Calculated properties

| compound | symmetry | system | method | remark | result |
|---|---|---|---|---|---|
| clean monoclinic HfO2(-111) surface | - | band of the rock of CH3 bonded to Si (mixed with the antisymmetric Si-C stretch of CH3 bonded to Si; the 3rd highest in wavenumber of 3 such; one mode per cell) at the reacting site after the step SiMe2(NMe2)2 → SiMe2(NMe2)* + NMe2*, simulation cell of 1.3 nm² | r²SCAN+rVV10 | not checked against measurements; the product may have lower forms | IIR per cell (E ⊥ surface) 0.1 km/mol |
| vapor-phase oxidative addition (OA) step RuCl2(CO)2 + SiH2Cl2 → RuH(SiHCl2)Cl2(CO)2 | - | - | ωB97X-D3(BJ) | a species has a lower, rearranged form; a species has a lower isomer | Hirshfeld charge of the ruthenium atom in the product 0.31 e |
| Zn at the coincidence interface of W(001) with TiN(001) | - | substituting on the most open W site, one solute atom per 0.80 nm², matched at 8:9 surface cells, rotated by 45°, TiN strained by -0.2% and -0.2% | r2SCAN meta-GGA | not checked against measurements; an idealized interface, with no sites tried inside the TiN | energy of the segregated solute minus that of the solute on a substitutional site in bulk W -0.13 eV |
| Ni | Fm-3m, #225 | free-standing 2.94 nm thick (100) film, 17-layer slab | DFT (PBEsol) | this method missed its lab check on elements' work functions | Φ 5.05 eV |
| YAG (Y3Al5O12) | Ia-3d | Ni on Y's site | HSE06 hybrid DFT | this charge state isn't settled | nearest-neighbour Ni–O distance, charge state +4 1.84 Å; Ni displacement from the ideal lattice site, charge state +4 0.65 Å |
| a-In-Zn-O (cation ratio In:Zn = 1:2) | - | Zn atom (bonded to 4 O; 2.85 Å from the defect) at an O vacancy holding one H (charge +1; as H on metal; the missing O was bonded to 2 In and 2 Zn; nearest metals Zn at 1.9 Å, In at 2.0 Å, Zn at 2.3 Å, In at 2.4 Å and Zn at 3.3 Å) | r2SCAN meta-GGA | such values missed their lab check; a learned potential made the glass | nuclear quadrupole coupling constant C_Q of ⁶⁷Zn 29.4 MHz; electric field gradient asymmetry parameter 0.73 |
| θ-TaN(0001), with a full layer of NH in the places of the next N | - | surface N atom (bonded to 3 Ta, and to Ta of the adsorbate; 0.2 Å above the adsorbate-free surface's top heavy atom) beside the adsorbed product of the step N-TaCl4* + NH2 → N-TaCl3(NH2)* + Cl (earlier: TaCl5 binds at N-H and loses Cl as HCl), surface coverage 1.12 nm⁻² | PBEsol ΔSCF on r²SCAN+rVV10 geometries | its lab check passed, but had no case like this; an idealized termination; the slab is probably too thin, so it may be 0.4 eV off; the product may have lower forms | BE(N 1s) relative to the Fermi edge with single-line experimental calibration 396.90 eV; N 1s binding energy shift relative to the substrate peak -1.33 eV |
| amorphous SiO2 with 1.4 free OH groups per nm² | - | recoil ejection of Si from the surface, Si atom 1.27 Å below the topmost atom, with 4 Si-O bonds to the surface, 23.43 eV recoil along the outward surface normal, 1.45 nm² cell, 0 K, single trajectory | r²SCAN molecular dynamics | a learned potential made the glass | increase in potential energy at t = 4.35 fs 3.07 eV; increase in potential energy at t = 9.1 fs 5.95 eV; increase in potential energy at t = 13.36 fs 8.67 eV; increase in potential energy at t = 19.13 fs 11.98 eV; increase in potential energy at t = 25.94 fs 15.08 eV; increase in potential energy at t = 32.88 fs 17.00 eV |
| CH2CCHCCH2 adsorbed on Al/Cu-terminated η2-CuAl(001) (axes b < c < a) | - | - | r²SCAN+rVV10//rev-vdW-DF2 | the same calculation in rev-vdW-DF2 missed its lab check | formation energy relative to CH4(g) and H2(g) 6.43 eV |
| diamond cubic Si | Fd-3m, #227 | substitutional gallium dopant paired with an iron interstitial (Ga_{Si}–Fe_{i}), lowest-energy configuration for each charge state | HSE06 hybrid DFT | - | (+1/0) charge transition level above the VBM at -1.5% hydrostatic volume change 0.217 eV; (+1/0) charge transition level above the VBM at +1.5% hydrostatic volume change 0.257 eV; thermodynamic transition level +1/0 above the valence band edge for -2% biaxial strain on (001), in the most stable defect orientation 0.116 eV; thermodynamic transition level +1/0 above the valence band edge for +2% biaxial strain on (001), in the most stable defect orientation 0.106 eV; defect level E(+1/0) − Ev in the most stable orientation, uniaxially stressed along [110] to -1% strain 0.162 eV; defect level E(+1/0) − Ev in the most stable orientation, uniaxially stressed along [110] to +1% strain 0.209 eV |
| short-circuited VN(111)/Al0.86Sc0.14N(0001)/VN(111) capacitor with a wurtzite film and N-terminated electrodes | - | 8 cation layers thick, ordered alloy with zigzag minority-cation chains, rocksalt VN strained to match the film, abrupt interfaces, single domain, layers numbered from the interface the polarization points away from | r²SCAN+rVV10 | not checked against measurements; an electrode reconstructed | N(EF) in cation plane 7 0.0020 per eV per cation; N(EF) in cation plane 8 0.010 per eV per cation |
| a-Ga-Zn-O (cation ratio Ga:Zn = 2:1) | - | Zn atom (bonded to 4 O; 2.39 Å from the defect) at an O vacancy holding one H (charge -1; as H on metal; the missing O was bonded to 2 Ga and 2 Zn; nearest metals Ga at 1.6 Å, Ga at 2.1 Å, Zn at 2.4 Å, Zn at 3.3 Å and Zn at 3.4 Å) | HSE06 on r²SCAN geometries | such values missed their lab check; a learned potential made the glass; metals trap two of the electrons; includes a lasting rearrangement of the glass | nuclear quadrupole coupling constant C_Q of ⁶⁷Zn -24.2 MHz |
| a-Ga-Zn-O (cation ratio Ga:Zn = 5:1) | - | Ga atom (neighbours O at 1.82, 1.84 and 1.95 Å; H at 1.55 Å; nearest metal Ga at 3.12 Å; 1.55 Å from the defect) at an O vacancy holding one H (charge +1; as H on metal; the missing O was bonded to 3 Ga; nearest metals Ga at 1.8 Å, Ga at 2.1 Å, Ga at 2.9 Å, Ga at 3.1 Å and Ga at 3.7 Å) | r²SCAN ΔSCF | not checked against measurements; a learned potential made the glass; includes a lasting rearrangement of the glass; without the cell's charged background, about 0.2 eV higher per unit of positive charge | EB(Ga 2p) − ⟨EB(Ga 2p, defect-free film)⟩ -0.19 eV |
| near-interface Si dangling bond (back bonds: 2 Si, 1 O) in SiO2 on Si(001) | - | 1.2 Å into the Si from interface 1, total charge 0, reaction: Si-F + H2O → Si-OH + HF | r2SCAN meta-GGA | one path at one site in one model; only H's modes are counted; not checked against measurements | ZPE(TS) − ZPE(initial state), H isotope -0.130 eV; change in forward barrier height due to zero-point energy, deuterated -0.092 eV; zero-point vibrational energy correction to the reverse activation barrier, ordinary hydrogen (¹H) -0.104 eV; change in reverse barrier height due to zero-point energy, D case -0.074 eV; zero-point energy correction to the reaction energy, with hydrogen -0.026 eV; zero-point vibrational energy (ZPVE) correction to the energy of reaction, deuterium case -0.018 eV |
| clean Ta(110) | - | C atom (in C3H9Si; bonded to 3 H and Si, and to Ta of the surface; one of 2 alike) of reacted SiHMe3 (split into C3H9Si (on Ta) and H (on Ta)), surface coverage 0.81 nm⁻² | r²SCAN on r²SCAN+rVV10 geometries | other products may be lower | Bader effective charge of carbon in the ground state -0.74 e; Bader charge on C in the core-hole state, including the charge of the hole -1.41 e; extra electrons in the adsorbate's Bader volumes with the core hole relative to the ground state (overestimate of charge transfer) 0.57; range of initial-state C 1s core-level shifts among like atoms (max − min) 0.05 eV |
| gaseous BBr3(PMe3) | - | name: tribromo(trimethylphosphine)boron | CCSD(T)//ωB97X-D3(BJ) | not checked against measurements | vertical ionization energy 9.36 eV; IE_ad 8.92 eV; adiabatic electron affinity for forming the anion as weakly bound fragments 0.46 eV; anion VDE (anion is a weakly bound complex of fragments) 3.19 eV |
| a-In-Ga-O (cation ratio In:Ga = 2:1) | - | In atom (with a share of the trapped electrons; neighbours O at 2.12, 2.21 and 2.28 Å; nearest metal In at 3.28 Å; 3.05 Å from the defect) at an O vacancy holding one H (charge -1; as H on metal; the missing O was bonded to 2 In and 1 Ga; nearest metals Ga at 1.9 Å, In at 2.2 Å, In at 2.3 Å, In at 3.0 Å and In at 3.6 Å) | r2SCAN meta-GGA | such values missed their lab check, which had only other elements; a learned potential made the glass; it may ionize in a larger cell; metals trap two of the electrons, and in HSE06 such forms are almost never as stable as charge +1; includes a lasting rearrangement of the glass | ¹¹⁵In NMR quadrupolar coupling parameter C_Q -288 MHz; electric field gradient asymmetry parameter 0.84 |
| alpha-Al2O3 | R-3c, #167 | germanium substitutional on aluminum paired with an oxygen vacancy (Ge_{Al}–V_{O}), total magnetic moment 0 μB for q = +3 and 1 μB for q = +2, metastable configuration at q = +2 | r2SCAN meta-GGA | one charge is never the lowest (negative U); the pair isn't bound at some charges; this method missed its lab check | (+3/+2) charge transition level above the VBM 1.94 eV; (+3/+2) charge transition level below the CBM 5.21 eV |
| amorphous Si3N4 with 4.3 F and 4.3 NH per nm² | - | etch step (*N)SiF3 + Cl(g) → *N• + SiClF3(g) (Cl• breaking the last Si-N back bond, from the Si side; once the site has reacted with 2 HF), site with one Si atom initially bonded to three F (1.57, 1.58, 1.58 Å) and one N (1.67 Å), 1.16 nm² surface cell | RPBE//r²SCAN+rVV10 | r2SCAN+rVV10 missed its lab check on barriers; a higher saddle may lie on the way; its edge-sharing tetrahedra may be unusually reactive; one patch of a glass that a learned potential made; one site of one small amorphous model; semilocal DFT tends to lower or remove radicals' barriers; the product is barely a minimum; the surface is metastable, as it has a lower form | transition-state energy relative to the adsorbed products 0.09 eV |
| elementary step Si2Cl6* → 2 SiCl3* on a tetragonal MoSi2(112) slab with Si termination and 9.7 O/nm² preadsorbed | - | A = 1.24 nm² | RPBE//rev-vdW-DF2 | the surface itself rearranges; the layer rearranges into a lower form than its reference; counts from the reactant's rearranged layer; the top may be too high, as its layer is in a higher form than the reactant's; the search may have missed a lower arrangement of the layer; may include a further rebuilding of the surface; a lower path may have been missed; only an estimate, as no saddle converged; the reactant is unbound in this method, so this means little | transition-state energy relative to the adsorbed reactant 2.63 eV |
| tetragonal rutile SnO2 | - | chromium substitutional on tin (Cr_{Sn}), neutral charge state, spin moment 2 μB, orientationally averaged | HSE06 (partly with r²SCAN force constants) + T-matrix and Boltzmann transport | the same calculation in r2SCAN missed its lab check; leaves out scattering by the defect's spin or reorientation | defect density threshold for 10% suppression of κph at T = 300 K 5.6e+19 per cm³; defect density threshold for 50% suppression of κph at T = 300 K 8e+20 per cm³ |
| H-terminated Si0.5Ge0.5(100)-(2×1) with one H per dimer atom | - | etch step (*Ge)(*Si)(*SiH)GeH + HCl(g) → (*Ge)(*Si)GeHCl + *SiH2 (HCl breaking the Ge-Si dimer bond), reactive Ge (initial bond lengths to H, Si, Si, Ge of 1.54, 2.40, 2.46, 2.44 Å), scission of the 2.46 Å bond, 1.22 nm² supercell | rev-vdW-DF2//r²SCAN+rVV10 | not checked against measurements; one random arrangement of the alloy | adsorption energy of the pre-reaction complex (negative if exothermic) -0.21 eV; ΔE (separated reactants → product) -0.68 eV |
| the aqueous reaction SiH(CH3)3 + HF → SiF(CH3)3 + H2 | - | undissociated molecules at 1 mol/L in pure water, no explicit solvent | LC-ωPBE-D3(BJ)/SMD//B3LYP-D4 | checked against only a few measurements; the continuum hydrates HF too weakly | reaction free energy at 25 °C -117.8 kJ/mol |
| amorphous In-Ga-Zn oxide (In:Ga:Zn = 2:1:2) | - | O atom (neighbours Ga at 1.84 Å (which has 4 O), Zn at 1.92 Å (4 O), Zn at 2.04 Å (4 O), Zn at 2.39 Å (4 O); 2.91 Å from the defect) at an O vacancy holding one H (charge -1; as H on metal; the missing O was bonded to 1 In, 1 Ga and 1 Zn; nearest metals Ga at 1.5 Å, Zn at 1.9 Å, In at 2.0 Å, Zn at 3.4 Å and Zn at 3.7 Å) | LAK ΔSCF on r²SCAN geometries | not checked against measurements; a learned potential made the glass; it may ionize in a larger cell; metals trap two of the electrons, and in HSE06 such forms are almost never as stable as charge +1; without the cell's charged background, about 0.2 eV higher per unit of positive charge | EB(O 1s) − ⟨EB(O 1s, defect-free film)⟩ 0.48 eV |